Computed values

formula  case  method  remark  dopant segregation energy (mid-film reference, negative when segregation is favored) [eV per La]
free-standing Hf₀.₅Zr₀.₅O₂ slab (parent phase: monoclinic P21/c, orientation: (1̄11), cation layers: 6)  Hf and Zr in alternate planes, with 2 H2O taken up on each face, doped with 2 La for Hf and 1 O vacancy per 44 Å² cell, dopants in the outermost cation layer at the face with the higher vacuum level before doping  r2SCAN+rVV10  this method missed its lab check; includes a lasting rearrangement of the host  -1.135